Calculated properties

Formula & Symmetry & System & Method & Calculated energy band gap [eV] \\
\hline
RhCoTa & C2/m, monoclinic & -1.5% biaxial strain in the (001) plane & optB86b-vdW & 0.00 \\